First-principles data

When B-doped wurtzite Al0.67Sc0.33N with B on 16.7% of cation sites ((0001) film, +2% epitaxial strain, one Al24Sc16B8N48 SQS supercell) is calculated with r2SCAN+rVV10, the mass density ρ is 3.319 g cm⁻³, the effective frequency of polar phonons polarized perpendicular to c is 575 cm^-1 and the effective polar phonon frequency along c is 415 cm^-1.
We ran DFT (PBEsol) on randomly placed O atoms on N sites in ZrN (Fm-3m) (12.0 per 100 lattice sites, or 24% of the N sites) and found that its ρ_calc is 7.43 g cm⁻³ and its volume change relative to the perfect crystal with the same number of lattice sites (uncertainty at least 0.5 percentage points) is 0.0 %.
We ran r2SCAN+rVV10 on monoclinic (P21/c) HfO2 with Sr on 3.12% of the cation sites and compensating vacancies on 1.56% of the O sites (clamped to the polar phase's (111) plane at +1% biaxial strain, in its own lowest orientation, one quasi-random Hf31SrO63 cell) and found that its mass density ρ is 10.432 g cm⁻³ and its effective frequency of the polar phonons is 335 cm^-1.
We ran r2SCAN+rVV10 on tetragonal (P42/nmc) Hf0.5Zr0.5O2 with Ca on 6.25% of the cation sites and compensating vacancies on 3.12% of the O sites (stress-free, one quasi-random Hf15Zr15Ca2O62 cell) (remark: the tetragonal cell is distorted, and is tetragonal only on average) and found that its mass density ρ is 7.923 g cm⁻³ and its effective frequency of the polar phonons is 246 cm^-1.
When polar orthorhombic ZrO2 whose cation sites are 3.12% Gd and 3.12% Ga, with 1.56% of the O sites vacant to compensate (cell and ions relaxed to zero stress, single Zr30GdGaO63 SQS cell) is calculated with r2SCAN+rVV10, the mass density ρ is 6.056 g cm⁻³ and the effective frequency of the polar phonons is 288 cm^-1.
We ran DFT (PBEsol) on randomly distributed substitutional Al on Os sites in OsAl (Pm-3m) (6.1 defects per 100 lattice sites, i.e. 12% of the Os sublattice) and found that its ρ_calc is 12.0 g cm⁻³ and its volume change relative to the perfect crystal with the same number of lattice sites (uncertainty at least 0.5 percentage points) is 1.5 %.
We ran DFT (PBEsol) on randomly distributed substitutional Si on Co sites in CoSi2 (Fm-3m) (2.9 defects per 100 lattice sites, i.e. 9% of the Co sublattice) and found that its ρ_calc is 4.89 g cm⁻³ and its volume change relative to the perfect crystal with the same number of lattice sites (uncertainty at least 0.5 percentage points) is 1.7 %.
When polar orthorhombic (Pca21) HfO2 with La on 6.25% of the cation sites and compensating vacancies on 1.56% of the O sites ((001) film at +2% biaxial strain, one quasi-random Hf30La2O63 cell) is calculated with r2SCAN+rVV10, the mass density ρ is 9.916 g cm⁻³ and the effective frequency of the polar phonons is 274 cm^-1.
We ran r2SCAN+rVV10 on wurtzite-structure AlN containing 12.5 at.% calcium and 12.5 at.% silicon relative to total cations (cell and ions relaxed to zero stress, single Al36Ca6Si6N48 SQS cell) and found that its mass density ρ is 3.244 g cm⁻³, its effective frequency of polar phonons polarized perpendicular to c is 610 cm^-1 and its effective polar phonon frequency along c is 574 cm^-1.
We ran r2SCAN+rVV10 on polar orthorhombic (Pca21) HfO2 with Al on 6.25% of the cation sites and compensating vacancies on 1.56% of the O sites ((111) film at +1% biaxial strain, one quasi-random Hf30Al2O63 cell) and found that its mass density ρ is 10.045 g cm⁻³ and its effective frequency of the polar phonons is 288 cm^-1.
When polar orthorhombic Hf0.5Zr0.5O2 whose cation sites are 6.25% Gd and 6.25% Sc, with 3.12% of the O sites vacant to compensate (cell and ions relaxed to zero stress, single Hf14Zr14Gd2Sc2O62 SQS cell) is calculated with r2SCAN+rVV10 (remark: the polar phase is strongly distorted), the mass density ρ is 7.936 g cm⁻³ and the effective frequency of the polar phonons is 275 cm^-1.
When randomly placed interstitial O atoms in Al3Nb (I4/mmm) (D022 structure, 12.0 per 100 lattice sites) is calculated with DFT (PBEsol), the ρ_calc is 4.55 g cm⁻³ and the volume change relative to the perfect crystal with the same number of lattice sites (uncertainty at least 0.5 percentage points) is 5.5 %.
We ran r2SCAN+rVV10 on Mg-doped wurtzite ZnO with Mg on 16.7% of cation sites ((0001) film, +3% epitaxial strain, one Zn40Mg8O48 SQS supercell) and found that its mass density ρ is 5.170 g cm⁻³, its effective frequency of polar phonons polarized perpendicular to c is 402 cm^-1 and its effective polar phonon frequency along c is 353 cm^-1.
We ran r2SCAN+rVV10 on Gd-doped m-ZrO2 (P21/c), 12.5 cat% Gd, with 3.12% compensating O vacancies (in-plane lattice fixed to the polar phase's (001) plane at -2% biaxial strain, most stable orientation of this phase, one Zr28Gd4O62 special quasirandom structure) and found that its mass density ρ is 6.212 g cm⁻³ and its effective frequency of the polar phonons is 350 cm^-1.
We ran r2SCAN+rVV10 on Be-doped m-ZrO2 (P21/c), 9.38 cat% Be, with 4.69% compensating O vacancies (cell and ions relaxed to zero stress, single Zr29Be3O61 SQS cell) and found that its mass density ρ is 5.416 g cm⁻³ and its effective frequency of the polar phonons is 356 cm^-1.
When the tetragonal (P42/nmc) phase of ZrO2 doped with Lu on 6.25% of cation sites, with 1.56% of the O sites vacant for charge compensation (in-plane lattice fixed to the polar phase's (111) plane at +2% biaxial strain, most stable orientation of this phase, one Zr30Lu2O63 special quasirandom structure) is calculated with r2SCAN+rVV10 (remark: the tetragonal cell is distorted, and is tetragonal only on average), the mass density ρ is 6.184 g cm⁻³ and the effective frequency of the polar phonons is 185 cm^-1.
When Ce-doped tetragonal Hf0.5Zr0.5O2 (P42/nmc) with 12.5% of the cation sites substituted (cell and ions relaxed to zero stress, single Hf14Zr14Ce4O64 SQS cell) is calculated with r2SCAN+rVV10, the mass density ρ is 8.160 g cm⁻³ and the effective frequency of the polar phonons is 183 cm^-1.
We ran DFT (PBEsol) on randomly distributed substitutional Si on Ta sites in Ta (Im-3m) (concentration of 12.0 per 100 host sites) and found that its ρ_calc is 15.8 g cm⁻³ and its volume change relative to the perfect crystal with the same number of lattice sites (uncertainty at least 0.5 percentage points) is -2.8 %.
When the tetragonal (P42/nmc) phase of HfO2 doped with Mg on 6.25% of cation sites, with 3.12% of the O sites vacant for charge compensation (in-plane lattice fixed to the polar phase's (111) plane at 0% biaxial strain, most stable orientation of this phase, one Hf30Mg2O62 special quasirandom structure) is calculated with r2SCAN+rVV10 (remark: the tetragonal cell is distorted, and is tetragonal only on average), the mass density ρ is 10.142 g cm⁻³ and the effective frequency of the polar phonons is 221 cm^-1.
When Hf0.5Zr0.5O2 in the polar orthorhombic Pca2_1 structure with Mo replacing 12.5% of the cations and 6.25% of the cation sites left empty for charge compensation (cell and ions relaxed to zero stress, single Zr14Hf12Mo4O64 SQS cell) is calculated with r2SCAN+rVV10, the mass density ρ is 7.304 g cm⁻³ and the effective frequency of the polar phonons is 284 cm^-1.
When a-Cu60Zr40 (equal spin-up and spin-down densities imposed) is calculated with RPBE on rescaled r2SCAN cells (remark: not checked against measurements; a learned potential made the glass), the material density is 7.30 g cm⁻³.
We ran r2SCAN+rVV10 on polar orthorhombic (Pca21) ZrO2 with Fe on 12.5% of the cation sites and compensating vacancies on 3.12% of the O sites (stress-free, one quasi-random Zr28Fe4O62 cell) and found that its mass density ρ is 5.804 g cm⁻³ and its effective frequency of the polar phonons is 283 cm^-1.
We ran r2SCAN+rVV10 on t-phase (P42/nmc) HfO2 with La and Gd dopants on 6.25% and 6.25% of the cation sites and compensating vacancies on 3.12% of the O sublattice (cell and ions relaxed to zero stress, single Hf28La2Gd2O62 SQS cell) (remark: the tetragonal cell is distorted, and is tetragonal only on average) and found that its mass density ρ is 10.076 g cm⁻³ and its effective frequency of the polar phonons is 227 cm^-1.
When Gd-doped m-HfO2 (P21/c), 6.25 cat% Gd, with 1.56% compensating O vacancies (in-plane lattice fixed to the polar phase's (001) plane at -3% biaxial strain, most stable orientation of this phase, one Hf30Gd2O63 special quasirandom structure) is calculated with r2SCAN+rVV10, the mass density ρ is 10.367 g cm⁻³ and the effective frequency of the polar phonons is 363 cm^-1.